Calculated properties

the gas-phase abstraction Ga(C2H5)3 + Br → Ga(CH3CH)(C2H5)2 + HBr by transition-state theory with Eckart tunneling on r²SCAN-D4//ωB97X-D3(BJ) (remark: a lower saddle may exist; the pair may be trapped as a complex) → log10 rate constant (cm3 molecule-1 s-1, 100 °C, high-P limit) -10.3, log10 rate constant (cm3 molecule-1 s-1, 200 °C, high-P limit) -10.4, log10 rate constant (cm3 molecule-1 s-1, 300 °C, high-P limit) -10.4, log10 rate constant (cm3 molecule-1 s-1, 400 °C, high-P limit) -10.4
an extra Ge atom in amorphous Ta2O5, charge 0, mean over cells' lowest sites by HSE06 on r²SCAN geometries (remark: not checked against measurements; a learned potential made the glass; the glass settled further in some cells) → solution energy relative to an isolated Ge atom -1.50 eV
Al substituting for Si at the (114)[1-10] symmetric tilt grain boundary in C11b MoSi2, substituting on the most open Si site, one solute atom per 0.81 nm² by r2SCAN meta-GGA (remark: not checked against measurements) → energy change on moving the solute from a substitutional site in bulk MoSi2 to the segregation site -0.03 eV
non-crystalline Ga-Zn oxide of metal composition Ga:Zn = 1:1, O atom (bonded to 2 Ga and 1 Zn; 3.11 Å from the defect) at interstitial H (charge +1; as a hydroxyl; nearest metals Zn at 2.4 Å, Zn at 2.4 Å, Zn at 2.6 Å, Ga at 2.7 Å and Zn at 2.7 Å) by r2SCAN meta-GGA (remark: such values missed their lab check; a learned potential made the glass; includes a lasting rearrangement of the glass; the sign means little, as η is near 1) → ¹⁷O C_Q 5.46 MHz, quadrupole asymmetry parameter η 0.90
tetragonal α-cristobalite SiO2(101) with single silanols (4.9 per square nanometre) and 2.5 added HF per square nanometre, one impact of a neutral 25 eV Ar atom, perpendicular impact, aimed 1.30 Å laterally from an O atom lying 1.1 Å beneath the top and 0.26 Å from a Si atom 2.1 Å beneath the top, 0 K slab by r²SCAN molecular dynamics (remark: not checked against measurements; one trajectory, not a mean) → N_broken (slab bonds, final) 0.00
La,W-codoped polar orthorhombic Hf0.5Zr0.5O2 (Pca2₁) with 6.25% La and 3.12% W on the cation sites, no applied stress, one SQS realization with cell contents Zr15Hf14La2WO64 by r²SCAN+rVV10 (remark: not checked against measurements) → mean high-frequency relative permittivity 4.95
HfO2 (amorphous, 6.7 surface OH per nm²), surface O atom (bonded to Hf, and to Ge of the adsorbate; accepting an H bond from O; level with the adsorbate-free surface's top heavy atom) beside reacted GeCl4 (split into Cl3Ge (on O) and Cl (on Hf)), adsorbate coverage of 0.84 per nm² by r²SCAN ΔSCF on r²SCAN+rVV10 geometries (remark: its lab check passed, but had no case like this; one small patch, and a learned potential made the glass; other products may be lower) → BE(O 1s) relative to E_vac of the surface prior to adsorption (single-line experimental calibration) 535.83 eV, binding energy offset of the oxygen 1s photoemission peak from the substrate's own peak 1.48 eV, initial-state term of ΔEB(O 1s) relative to the substrate line 0.99 eV, final-state contribution to the O 1s core-level shift relative to the substrate peak 0.49 eV
reaction MoCp2Cl2* → MoCpCl2* + (Cp)* on Mo(110) precovered with 9.1 CO per nm², periodic surface cell of 1.75 square nanometres by rev-vdW-DF2 (remark: this method missed its lab check on clean surfaces' barriers; the barrier may be far too high, as the path may not begin at the reactant's lowest pose; any barrier to entering the layer is left out; no saddle, and the path may rise further) → E_max of the proposed path vs. gas-phase reactant -0.89 eV